{"compound": "α-PtZr", "system": "r2SCAN-relaxed structure, a < c < b", "method": "PBEsol", "remark": "the lattice has imaginary phonons at 295 K in one or more functionals", "Sharvin conductance per unit area through the (111) plane [×10¹⁵ S/m²]": 0.471}
{"compound": "gas-phase dissociative ionization e⁻ + MoCpCl(CO) → MoCl(CO)⁺ + Cp + 2 e⁻", "method": "B2GP-PLYP-D3(BJ)//ωB97X-D3(BJ)", "remark": "not checked against measurements", "thermochemical reaction threshold ΔE(0 K) [eV]": 12.08}
{"compound": "gaseous FeBr2⁺", "system": "sextet, cation of: iron dibromide", "method": "ωB97X-D3(BJ)", "iron–bromine distance (centre to ligand) [Å]": 2.187, "Br-Fe-Br bond angle [deg]": 140}
{"compound": "free-standing brookite TiO₂ nanosheet with (100) faces and 8 cation layers", "system": "indexed with a = 9.2 Å, b = 5.4 Å, c = 5.1 Å, no adsorbates", "method": "r²SCAN+rVV10", "remark": "the same calculation in HSE06 missed its lab check; the k-mesh can miss a band edge", "IE from the bulk valence band edge (two-face mean) [eV]": 7.99}
{"compound": "clean RuAl(110) surface", "system": "N atom (bonded to 2 C, and to Al and Ru of the surface) of intact adsorbed pyridine, θ = 1.00 nm⁻²", "method": "r²SCAN on r²SCAN+rVV10 geometries", "N Bader charge (ground state) [e]": -1.29, "Bader charge on N in the core-hole state, including the charge of the hole [e]": -1.25, "screening electrons gained by the adsorbate with the core hole (Bader count, which overstates charge transfer)": 0.87}
{"compound": "clean Cu(111) surface", "system": "reaction HexSH → C6H13S* + H* (by S-H scission; HexSH = hexanethiol), A = 0.88 nm² per cell", "method": "r²SCAN+rVV10", "remark": "this method missed its lab check on barriers; crowded by its periodic images", "E_a from the adsorbed state [eV]": 0.41}
{"compound": "interstitial H near the interface of Hf₀.₅Zr₀.₅O₂/SiO₂ on Si(001)", "system": "1.4 Å into the amorphous Hf0.5Zr0.5O2 from interface 3, the second interface of SiO2 with Hf0.5Zr0.5O2, bonded to 1 O at charge +1, bonded to 1 Hf + 1 Zr at charge -1", "method": "r2SCAN", "remark": "one site in one model; not converged with the cell's size; the same calculation in HSE06 missed its lab check", "(+1/-1) charge transition level above the Si VBM [eV]": 0.17}
{"compound": "amorphous multicomponent oxide with In, Ga and Zn cations in a mole ratio of 1:1:4", "system": "In atom (neighbours O at 2.01, 2.09, 2.17, 2.20 and 2.22 Å; nearest metal Zn at 2.67 Å; 4.36 Å from the defect) at an O vacancy (charge +1; the missing O was bonded to 1 Ga and 3 Zn; nearest metals Ga at 1.7 Å, Zn at 1.7 Å, Zn at 2.2 Å, Zn at 2.6 Å and Zn at 2.9 Å)", "method": "LAK on r²SCAN geometries", "remark": "a learned potential made the glass; this form is never the stable one in HSE06", "local s spin magnetization inside the PAW sphere [electrons]": 0.001, "p-projected spin density integrated over the atomic PAW sphere [electrons]": 0.000, "d contribution to the atomic spin moment inside the PAW sphere [electrons]": 0.000}